Relaxed structures from a DFT study of atomic Cl adsorbed on Si-terminated tetragonal WSi2(112) precovered with 16.9 F per nm²

They can include metastable forms and reference structures, such as a clean host or a free molecule. Learned potentials proposed many of the starting structures, and made any amorphous part.

A slab (ClF21Si60W24), relaxed in rev-vdW-DF2 with the first 48 atoms held:
106
Lattice="12.8777 0 0 -3.2607 9.6582 0 0 0 25" pbc="T T F"
Si 3.079 3.092 6
Si 9.518 3.092 6
Si -0.154 6.311 6
Si 6.285 6.311 6
Si 3.051 9.531 6
Si 9.49 9.531 6
Si 5.51 2.3 6.67
Si 11.949 2.3 6.67
Si 2.276 5.519 6.67
Si 8.715 5.519 6.67
Si -0.957 8.739 6.67
Si 5.482 8.739 6.67
W 1.479 1.485 7.322
W 7.918 1.485 7.322
W 4.685 4.705 7.322
W 11.124 4.705 7.322
W 1.451 7.924 7.322
W 7.89 7.924 7.322
Si 3.887 0.671 7.973
Si 10.326 0.671 7.973
Si 0.654 3.89 7.973
Si 7.093 3.89 7.973
Si 3.86 7.109 7.973
Si 10.299 7.109 7.973
Si 3.085 3.098 8.643
Si 9.524 3.098 8.643
Si -0.148 6.317 8.643
Si 6.29 6.317 8.643
Si 3.057 9.537 8.643
Si 9.496 9.537 8.643
W 5.493 2.283 9.294
W 11.932 2.283 9.294
W 2.26 5.503 9.294
W 8.699 5.503 9.294
W -0.973 8.722 9.294
W 5.465 8.722 9.294
Si 1.462 1.468 9.946
Si 7.901 1.468 9.946
Si 4.668 4.688 9.946
Si 11.107 4.688 9.946
Si 1.435 7.907 9.946
Si 7.874 7.907 9.946
Si 3.893 0.676 10.616
Si 10.332 0.676 10.616
Si 0.66 3.896 10.616
Si 7.099 3.896 10.616
Si 3.866 7.115 10.616
Si 10.304 7.115 10.616
W 9.513 3.055 11.235
W -0.156 6.292 11.232
W 6.262 6.313 11.222
W 9.457 9.521 11.225
W 3.059 3.07 11.266
W 3.045 9.543 11.292
Si 5.485 8.721 11.897
Si 8.724 5.427 11.993
Si 2.253 5.463 12.044
Si 11.887 2.239 12.077
Si 5.429 2.325 12.068
Si -1.026 8.651 12.086
Si 1.424 1.453 12.472
Si 7.925 1.504 12.488
Si 11.159 4.691 12.482
Si 1.431 7.889 12.48
Si 4.698 4.751 12.556
Si 7.904 7.901 12.607
W 10.301 6.999 13.139
W 3.883 7.176 13.132
W 7.135 3.937 13.23
W 3.911 0.699 13.326
W 10.317 0.658 13.327
W 0.705 3.951 13.268
Si 6.24 6.303 13.743
Si 2.885 9.303 13.807
Si 2.392 2.35 14.387
Si 8.854 2.494 14.417
Si -0.719 5.879 14.381
Si 5.653 8.557 14.529
F -2.798 8.528 14.66
F 10.234 3.575 14.911
F 5.986 3.177 15.047
F 9.192 6.202 15.047
F 2.926 6.471 15.03
Si 8.575 9.22 14.969
F -0.274 3.101 15.116
Si 2.16 4.97 15.082
F 0.379 7.233 15.079
Si 5.114 1.761 15.208
Si 11.292 2.094 15.23
F 6.562 0.712 15.296
F 3.617 4.197 15.311
Si 7.968 5.13 15.427
Si 0.32 8.95 15.403
F -0.238 0.775 15.843
F 8.435 2.074 15.917
F 2.016 2.152 15.946
F -1.111 5.47 15.898
F 5.32 8.516 16.1
F 6.781 5.912 16.217
F 8.106 8.315 16.194
F 1.56 8.773 16.423
F -0.941 8.984 16.372
F 1.59 5.027 16.565
F 8.636 4.464 16.71
F 10.924 2.159 16.775
Cl 4.734 1.956 17.198

A slab (ClF21Si60W24), relaxed in rev-vdW-DF2 with the first 48 atoms held:
106
Lattice="12.8777 0 0 -3.2607 9.6582 0 0 0 25" pbc="T T F"
Si 3.079 3.092 6
Si 9.518 3.092 6
Si -0.154 6.311 6
Si 6.285 6.311 6
Si 3.051 9.531 6
Si 9.49 9.531 6
Si 5.51 2.3 6.67
Si 11.949 2.3 6.67
Si 2.276 5.519 6.67
Si 8.715 5.519 6.67
Si -0.957 8.739 6.67
Si 5.482 8.739 6.67
W 1.479 1.485 7.322
W 7.918 1.485 7.322
W 4.685 4.705 7.322
W 11.124 4.705 7.322
W 1.451 7.924 7.322
W 7.89 7.924 7.322
Si 3.887 0.671 7.973
Si 10.326 0.671 7.973
Si 0.654 3.89 7.973
Si 7.093 3.89 7.973
Si 3.86 7.109 7.973
Si 10.299 7.109 7.973
Si 3.085 3.098 8.643
Si 9.524 3.098 8.643
Si -0.148 6.317 8.643
Si 6.29 6.317 8.643
Si 3.057 9.537 8.643
Si 9.496 9.537 8.643
W 5.493 2.283 9.294
W 11.932 2.283 9.294
W 2.26 5.503 9.294
W 8.699 5.503 9.294
W -0.973 8.722 9.294
W 5.465 8.722 9.294
Si 1.462 1.468 9.946
Si 7.901 1.468 9.946
Si 4.668 4.688 9.946
Si 11.107 4.688 9.946
Si 1.435 7.907 9.946
Si 7.874 7.907 9.946
Si 3.893 0.676 10.616
Si 10.332 0.676 10.616
Si 0.66 3.896 10.616
Si 7.099 3.896 10.616
Si 3.866 7.115 10.616
Si 10.304 7.115 10.616
W 3.062 3.071 11.233
W -0.175 6.3 11.219
W 3.03 9.503 11.239
W 9.468 9.526 11.241
W 9.511 3.078 11.264
W 6.268 6.291 11.251
Si -1.025 8.739 11.909
Si 2.26 5.429 12.016
Si 8.689 5.483 12.031
Si 5.444 2.234 12.052
Si 11.911 2.282 12.054
Si 5.405 8.661 12.052
Si 1.474 1.494 12.472
Si 7.885 1.46 12.463
Si 4.683 4.69 12.483
Si 7.865 7.92 12.483
Si 11.15 4.739 12.55
Si 1.429 7.875 12.568
W 10.307 7.188 13.133
W 3.851 0.638 13.22
W 10.344 0.706 13.22
W 7.15 3.925 13.238
W 0.712 3.919 13.259
W 3.842 7.086 13.258
Si -0.223 6.277 13.749
Si 8.954 2.47 14.289
Si 9.016 8.972 14.297
Si 5.749 5.684 14.367
Si 2.423 2.405 14.459
Si -0.744 8.551 14.545
Si 2.444 8.978 14.491
F 6.228 2.881 15.023
F 9.442 6.352 15.036
F 6.843 0.402 15.094
F 0.218 0.841 15.147
Si 11.61 1.727 15.078
Si 4.878 1.905 15.056
F -0.496 3.196 15.109
F 3.876 3.385 15.079
Si 8.571 4.932 15.064
F 2.819 6.107 15.085
Si 5.142 8.107 15.098
F 6.096 9.458 15.059
F 6.645 7.119 15.161
F 10.024 4.077 15.258
Si 1.562 5.075 15.457
F 8.577 2.153 15.832
F 8.582 8.58 15.814
F 5.292 5.248 15.859
F 1.953 8.384 15.913
F 2.086 1.989 15.983
F 0.421 5.912 16.243
F 4.854 1.568 16.604
F 11.167 1.635 16.595
F 8.028 4.979 16.554
F 4.768 8.048 16.634
Cl -1.078 8.504 16.57
F 2.203 4.381 16.739

A slab (F21Si60W24), relaxed in rev-vdW-DF2 with the first 48 atoms held:
105
Lattice="12.8777 0 0 -3.2607 9.6582 0 0 0 25" pbc="T T F"
Si 3.079 3.092 6
Si 9.518 3.092 6
Si -0.154 6.311 6
Si 6.285 6.311 6
Si 3.051 9.531 6
Si 9.49 9.531 6
Si 5.51 2.3 6.67
Si 11.949 2.3 6.67
Si 2.276 5.519 6.67
Si 8.715 5.519 6.67
Si -0.957 8.739 6.67
Si 5.482 8.739 6.67
W 1.479 1.485 7.322
W 7.918 1.485 7.322
W 4.685 4.705 7.322
W 11.124 4.705 7.322
W 1.451 7.924 7.322
W 7.89 7.924 7.322
Si 3.887 0.671 7.973
Si 10.326 0.671 7.973
Si 0.654 3.89 7.973
Si 7.093 3.89 7.973
Si 3.86 7.109 7.973
Si 10.299 7.109 7.973
Si 3.085 3.098 8.643
Si 9.524 3.098 8.643
Si -0.148 6.317 8.643
Si 6.29 6.317 8.643
Si 3.057 9.537 8.643
Si 9.496 9.537 8.643
W 5.493 2.283 9.294
W 11.932 2.283 9.294
W 2.26 5.503 9.294
W 8.699 5.503 9.294
W -0.973 8.722 9.294
W 5.465 8.722 9.294
Si 1.462 1.468 9.946
Si 7.901 1.468 9.946
Si 4.668 4.688 9.946
Si 11.107 4.688 9.946
Si 1.435 7.907 9.946
Si 7.874 7.907 9.946
Si 3.893 0.676 10.616
Si 10.332 0.676 10.616
Si 0.66 3.896 10.616
Si 7.099 3.896 10.616
Si 3.866 7.115 10.616
Si 10.304 7.115 10.616
W 9.517 3.057 11.234
W -0.157 6.291 11.224
W 6.263 6.314 11.216
W 9.454 9.52 11.223
W 3.053 3.08 11.258
W 3.057 9.535 11.286
Si 5.485 8.729 11.897
Si 8.729 5.424 12.001
Si 2.251 5.48 12.048
Si 11.899 2.241 12.084
Si 5.418 2.315 12.095
Si -1.017 8.657 12.08
Si 1.422 1.468 12.48
Si 7.925 1.51 12.481
Si 11.174 4.692 12.491
Si 1.428 7.906 12.483
Si 4.694 4.759 12.561
Si 7.901 7.896 12.61
W 10.314 7.003 13.137
W 3.879 7.21 13.142
W 3.867 0.668 13.246
W 7.131 3.935 13.237
W 10.321 0.663 13.329
W 0.723 3.958 13.275
Si 6.229 6.3 13.731
Si 2.837 9.368 13.846
Si 2.453 2.336 14.383
Si 8.847 2.481 14.43
Si -0.691 5.901 14.388
Si 5.618 8.593 14.525
F -2.823 8.523 14.639
F 10.242 3.576 14.922
F 6.018 3.176 15.046
F 2.929 6.492 15.039
Si 8.57 9.237 14.986
F -0.252 3.109 15.124
Si 2.192 4.973 15.099
F 9.2 6.199 15.052
F 0.415 7.273 15.145
F 6.667 0.612 15.202
Si 11.302 2.114 15.223
F 3.663 4.241 15.368
Si 7.968 5.135 15.418
Si 0.267 8.995 15.367
Si 5.067 1.867 15.634
F -0.208 0.783 15.829
F 8.432 2.075 15.935
F -1.097 5.481 15.898
F 2.113 2.168 15.967
F 5.354 8.509 16.105
F 6.785 5.942 16.192
F 8.114 8.334 16.214
F -1.02 9.004 16.308
F 1.451 8.993 16.479
F 1.598 5.031 16.573
F 8.61 4.462 16.711
F 10.939 2.151 16.77
